Calculated properties

1. Cd4Mg2Se4TeS (space group Cm), same cell size and shape as Mg2Zn4Se4TeS: GGA-PBEsol ⟨dNN⟩ 2.477 Å, ⟨dNN⟩ (Cd site, 4-fold coordination) 2.576 Å
2. CuAu-type PtNi, +3% [001]/[100] shear strain: r2SCAN meta-GGA ⟨dNN⟩ 2.593 Å, shortest Ni–neighbor distance in the first coordination shell 2.593 Å, longest Ni–neighbour distance in the first coordination sphere 2.707 Å
3. Al5CoIr4 (space group P4/mmm), +2.4% biaxial (001) strain at constant perpendicular cell length: r2SCAN meta-GGA ⟨dNN⟩ 2.592 Å, shortest Ir–neighbor distance in the first coordination shell 2.613 Å, longest Ir–neighbour distance in the first coordination sphere 3.041 Å
4. Mo6NbTa5 (space group Immm), -4.5% biaxial (100) strain at constant perpendicular cell length: r2SCAN meta-GGA ⟨dNN⟩ 2.657 Å, shortest Mo–neighbor distance in the first coordination shell 2.654 Å, longest Mo–neighbour distance in the first coordination sphere 2.752 Å